Simulation summary

crystal	space group	theory	result
PtCo3N	Pm-3m, no. 221	LDA (VWN)	density of states N(E) averaged over approximately EF ± 0.2 eV 1.112 states/eV per atom; degree of spin polarisation around EF -61.71 %; largest atomic spin magnetic moment 1.480 μ_B
MgZn4O5	C2/m	r²SCAN	average electron effective mass 0.25 m_e
NiPdP	P-62m, no. 189	HSEsol	cell volume per atom 11.9 Å^3/atom
FeSr2H6	Fm-3m, no. 225	B3LYP	computed minimum direct energy gap 4.083 eV